Calculated properties

Formula & Space group & Case & Functional & Remark & Result \\
\hline
Sb_Te in free-standing monolayer 2H-MoTe$_{2}$ & - & - & HSE06 & a lower bound, as the guest's own compounds aren't counted; not checked against measurements & formation energy of the neutral defect (Mo-rich, Sb from solid Sb) 0.87 eV; formation energy of the neutral defect (Te-rich, Sb from solid Sb) 1.37 eV \\
amorphous In-Zn oxide (In:Zn = 1:3) & - & O atom (neighbours Zn at 1.84 Å (which has 3 O), Zn at 1.92 Å (4 O), Zn at 2.01 Å (4 O), Zn at 2.12 Å (5 O); 2.83 Å from the defect) at an O vacancy (charge +2; the missing O was bonded to 2 In and 1 Zn; nearest metals In at 2.3 Å, Zn at 2.3 Å, In at 2.7 Å, Zn at 2.8 Å and Zn at 2.9 Å) & LAK ΔSCF on r2SCAN geometries & not checked against measurements; a learned potential made the glass; without the cell's charged background, about 0.2 eV higher per unit of positive charge & O 1s chemical shift in binding energy, referenced to the average of all O sites in the defect-free film 0.26 eV \\
polar orthorhombic (Pca21) Hf0.25Zr0.75O2 with Ge on 6.25% of the cation sites & - & stress-free, one quasi-random Zr23Hf7Ge2O64 cell, uniform polarization reversal through the tetragonal structure & HSE06 on r2SCAN+rVV10 geometries & not checked against measurements & polarization switching barrier 19.5 meV per formula unit \\
P at the Σ5 (001) twist grain boundary in bcc Mo & - & 1.01 solute atoms per nm² & PBEsol & the same calculation in r2SCAN missed its lab check & ΔE$_{seg}$ of the lowest-energy segregation site vs. the most stable bulk Mo site (negative = favourable) -1.51 eV \\
Co(cyclo[C(CHCH3)CHCHCHCH])(EtCp) adsorbed on Si-terminated CoSi2(111) precovered with 16.1 Si per nm² & - & 1.49 nm² cell & rev-vdW-DF2 & this method missed its lab check on clean surfaces & E$_{f}$ [reference phases: Co(s), CH$_{4}$(g), H$_{2}$(g)] 12.92 eV; shift in adsorption energy vs. the clean surface (positive if weaker) -0.13 eV \\
amorphous SiO2 of low density & - & one CH4 molecule, at one cell's bottleneck, in a ring of 8 Si and 8 O atoms, centred 2.62 Å from the nearest atom of the undisturbed glass, closest contact H to O 2.31 Å, at the transition state & r2SCAN+rVV10 & the glass is a bond-switching model & largest harmonic wavenumber of the guest species with the host immobilized 3250 1/cm; 2nd largest harmonic wavenumber of the guest species with the host immobilized 3170 1/cm; 3rd highest guest harmonic frequency in the frozen-host approximation 3130 1/cm; guest harm. vib. freq. (4th highest, glass fixed) 3030 1/cm; guest harm. vib. freq. (5th highest, glass fixed) 1540 1/cm; guest harm. vib. freq. (6th highest, glass fixed) 1540 1/cm \\
bare TiN(100) & - & reaction [C4H10O3Si]H* + MoO2Cl2 → [C4H10O3Si]MoOCl2(OH)* at a full inhibitor layer of butyltrihydroxysilane (bound by Si(nBu)(OH)3 → SiC4H11O3* + ½ H2; 5.6 per nm²), less one molecule per cell,, 1.78 nm² cell & r2SCAN+rVV10 & - & shorter of the two reacting H-O distances at the TS 1.20 Å; reacting H-O distance at the transition state (longer of two) 1.23 Å; TS bond length of the reacting Mo–O pair 2.19 Å \\
Zr-doped InGaZnO$_{4}$ (R3m, 11.1% of Ga sites substituted, 1.4×10²¹ cm⁻³) & - & crystal with Ga and Zn in separate layers, periodic array of neutral dopants, at the undoped r2SCAN lattice & r2SCAN & not checked against measurements & average relative change in lattice parameter for an unconstrained cell 0.637 %; Δc/c upon cell relaxation 0.597 %; linear strain transverse to c on releasing the cell constraint 0.657 %; relative change in lattice parameter per unit dopant concentration 4.67 Å³; calculated shift in band-gap energy when only the dopants' lattice strain is included -0.073 eV \\
H interstitial in 2:3:1 (In:Ga:Zn) amorphous In-Ga-Zn oxide & - & charge -1, as a hydroxyl whose O is bonded to Ga at 1.87 Å, In at 2.26 Å, In at 2.45 Å, with the next O 1.5 Å from H & r2SCAN & a learned potential made the glass; this method's wavenumbers just missed their lab check & ν_O-H (harmonic) 2448 1/cm; O–H bond distance 1.032 Å; net Bader charge of H 0.63 e \\
TS3 (Zr(OH)$_{3}$-OZr(OH)$_{3}$ + H$_{2}$SO$_{4}$, Zr–O cleavage path, ZrO$_{2}$ cluster model, aq.) & - & 3 further explicit waters, etchant at 1 mol/L, its parts already together, a path on which the metal first binds the new group; at this point: Zr-O breaks & B3LYP-D4/C-PCM & - & Zr–O(leaving group) distance 3.048 Å; magnitude of the unstable-mode frequency 73 1/cm \\
gas-phase reaction MgCl(NHtBu) → MgCl + NHtBu & - & - & r2SCAN-D4//PBE0-D3(BJ) & not checked against measurements & reaction enthalpy for bond cleavage at 298 K 297.6 kJ mol⁻¹ \\
wurtzite AlN alloyed with Zn and Zr at 16.7% and 16.7% of the cation sites, respectively & - & (0001) film at +3% biaxial strain, one quasi-random Al32Zn8Zr8N48 cell, single domain & r2SCAN+rVV10 & not checked against measurements & elastic modulus C11 282 GPa; elastic modulus C12 117 GPa; elastic modulus C13 116 GPa; elastic modulus C33 205 GPa; elastic modulus C44 107 GPa \\
rutile cell of 16 TiO$_{2}$ formula units with 2 Ti replaced with Al and 1 O atom removed & - & lowest arrangement found, (110) film at -2% biaxial strain, space group Fmm2 & r2SCAN+rVV10 & not checked against measurements; the rutile cell can't hold a distortion that may lower it; for one orientation of the dopants & calculated bandgap 2.4 eV \\
gas-phase dissociative electron attachment e⁻ + TaO(OMe) → Ta(OMe) + O⁻ & - & - & CCSD(T)//ωB97X-D3(BJ) & not checked against measurements; spin-contaminated & thermochemical threshold at 0 K 6.80 eV \\
ZnGaInO$_{4}$ & P2/m, #10 & H$_{i}$-V$_{O}$ complex, with its cations ordered, on the O site with 1 Ga + 3 In neighbours at a mean 2.15 Å, net spin 0 μB at charge +3 and 1 μB at charge +2, in a metastable form at charge +2 & HISS & one charge is never the lowest (negative U); the pair isn't bound at some charges; an unsure charge correction; such barriers missed their lab check, and real ones can be far lower & classical hole-capture energy barrier from the crossing of the configuration-coordinate curves, initial charge +2 1.15 eV \\
elementary step CHCHCHCHCHCHCCH* + O* → CHCHCHCHCHCHCC* + OH* on Cu(111) & - & - & harmonic transition-state theory on optB88-vdW//rev-vdW-DF2 & the same calculation in rev-vdW-DF2 missed its lab check on barriers; close to its periodic image, so may depend on the cell's size & log10 of the forward rate constant in s⁻¹ at 200 °C, per site at unit coverages 7.6; log10 of the forward rate constant in s⁻¹ at 300 °C, per site at unit coverages 8.6; log10 of the forward rate constant in s⁻¹ at 400 °C, per site at unit coverages 9.4; base-10 logarithm of the per-site reverse rate constant in s⁻¹ at 300 °C and unit coverages 5.6 \\
amorphous HfO2 with 6.7 F per nm² & - & reaction F* + BuSH → SBu* + HF (BuSH = butanethiol), 1.19 nm² cell & rev-vdW-DF2//r2SCAN+rVV10 & r2SCAN+rVV10 missed its lab check on barriers; includes a rearrangement of the surface; one patch of a glass that a learned potential made; the slab has a lower form & barrier height measured from the adsorbed state 1.47 eV \\
t-HfO$_{2}$ (101) slab in vacuum (P42/nmc, 6 cation layers) & - & indexed on a 3.6 × 3.6 × 5.2 Å cell, bare, doped with 1 Ba for Hf and 1 O vacancy per 45 Å² cell, dopants in the second cation layer & r2SCAN+rVV10 & this method missed its lab check; the doped film is only metastable; includes the doped film's leaving its phase with the dopants in the middle & segregation energy from the film's middle (negative if favorable) -0.047 eV per Ba \\
interstitial F in a stack of amorphous HfO2 between Ru(0001) electrodes & - & 2.7 Å inside the electrode from interface 1, 10.5×10¹³ per cm² & LAK & one site in one model; only its sign was checked against measurements & ΔSBH for electrons (positive = increase in effective work function) 0.04 eV \\
amorphous InGaZnO_x (In/Ga/Zn molar ratio 3/1/2) & - & O atom (bonded to 1 In, 2 Ga and 1 Zn; 3.11 Å from the defect) at an O vacancy (charge +2; the missing O was bonded to 2 In and 1 Ga; nearest metals In at 2.2 Å, In at 2.5 Å, Ga at 3.0 Å, Ga at 3.1 Å and In at 3.3 Å) & HSE06 on r2SCAN geometries & such values missed their lab check; a learned potential made the glass; includes a lasting rearrangement of the glass & oxygen-17 quadrupolar coupling C_Q -3.92 MHz \\
gas-phase dissociation Ti(C5Me5)(OMe) → Ti(OMe) + C5Me5 & - & - & ωB97M-V//ωB97X-D3(BJ) & not checked against measurements; a ground state's spin is unsure & bond dissociation energy (BDE) at 0 K 4.32 eV \\
β-Ga$_{2}$O$_{3}$ & C2/m, #12 & point defect As$_{O}$, charge +2, spin 1/2, on the O site with 3 Ga at a mean 1.91 Å, about C1 symmetry, nucleus: As with 1 O at 1.83 Å and 2 Ga at 2.31 to 2.48 Å, part of the defect and with the most spin & HSE06 & this charge is never the stable one & arsenic-75 quadrupolar coupling constant C$_{Q}$ -341 MHz; η$_{EFG}$ 0.58; site spin magnetisation (Voronoi-cell integration) 0.563 electrons; s-projected spin magnetization within the atom's PAW sphere 0.009 electrons; p-projected spin magnetization within the atom's PAW sphere 0.335 electrons; integrated d spin density inside the atomic PAW sphere 0.004 electrons \\
h-BN & - & point defect Pd$_{B}$ & r2SCAN+rVV10 & the spin is unsure & no. of unpaired electrons for defect charge +1 0.0; no. of unpaired electrons for defect charge 0 1; no. of unpaired electrons for defect charge -1 2; no. of unpaired electrons for defect charge -2 1; no. of unpaired electrons for defect charge -3 0.0; Pd site-projected magnetic moment inside the PAW augmentation sphere, defect charge 0 0.40 μ_B \\
gas-phase electron-impact dissociative ionization e + CoF(NH$_{2}$) → CoF⁺ + NH$_{2}$ + 2e & - & - & CCSD(T)//ωB97X-D3(BJ) & not checked against measurements & thermochemical threshold at 0 K 12.27 eV \\